Computed values

crystal & symmetry & case & method & remark & calculated band-gap energy [eV] \\
\hline
trigonal Al2CS & P3m1 & - & hybrid DFT (HSE06) & - & 2.50 \\
monoclinic Sn2GeSe6 & C2/m & biaxially strained by +2.4% in the (001) plane, cell otherwise fixed & PBE+D3(BJ) & doubtful: the gap is so narrow that the bands may be crossed or inverted & 0.05 \\
monoclinic ordered Hg0.125Mg0.875S0.75Se0.25 & Cm & - & hybrid DFT (HSE06) & - & 2.84 \\
rhombohedral strontium zirconium oxide & R3m & - & GW (G0W0@LDA) & - & 5.39 \\